In (space group I4/mmm) (body-centred tetragonal structure, in shear on (011) along [100], other stresses relaxed) was studied in r²SCAN (remark: in r2SCAN the structure is unstable, or nearly so, even before it's strained), where its distance between the In-In neighbours that the load stretches most (at 0% shear strain) equals 3.401 Å, its distance between the In-In neighbours that the load stretches most (at 1.4% shear strain) equals 3.422 Å, its distance between the In-In neighbours that the load stretches most (at 3.5% shear strain) equals 3.460 Å, its distance between the In-In neighbours that the load stretches most (at 5.2% shear strain) equals 3.506 Å, its distance between the In-In neighbours that the load stretches most (at 6.1% shear strain) equals 3.531 Å and its distance between the In-In neighbours that the load stretches most (at 7% shear strain) equals 3.555 Å.